DFT results

[r2SCAN+rVV10] initially unpassivated molybdenum (211) surface with sulfur adsorbed to an areal density of 16.5 atoms/nm², 0.97 nm² slab cell (remark: a rebuilt layer, which a real surface needn't reach; from a provisional projection; r2SCAN+rVV10's magnetism here may be an artefact): mean ICOHP for S-Mo pairs where the added S binds to 3 Mo = -3.22 eV, mean S-Mo bond order (ICOBI) for added S bonded to 3 Mo = 0.60